Simulation summary

[Sn(C$_{6}$H$_{5}$O$_{7}$)(OH)$_{3}$]2− in water, octahedral, singlet, ligand bound by 1 alcohol O and 2 carboxyl O, protonated at carboxyl O; ligand, in any protonation state: citrate by B3LYP-D4/C-PCM with no outer waters -> bond length from Sn to the ligand's alcohol O 2.082 Å, bond length from Sn to the ligand's carboxyl O 2.178 Å, shortest bond length from Sn to hydroxide 2.034 Å, longest bond length from Sn to hydroxide 2.044 Å